When an interstitial iridium atom in GaN (charge 0, spin 1/2, about Cs symmetry, nucleus: Ga with 4 N at 1.91 to 1.96 Å, 4.28 Å from the atom with the most spin) is calculated with HSE06 hybrid DFT, the ⁶⁹Ga quadrupolar coupling constant CQ is 3.91 MHz, the quadrupole asymmetry parameter is 0.88, the atomic spin population (Voronoi partitioning) is 0.000 electrons, the atomic s spin population ρs (PAW sphere) is -0.001 electrons, the atomic p spin population ρp (PAW sphere) is -0.001 electrons and the Nd↑ − Nd↓ in the atom's PAW sphere is 0.001 electrons.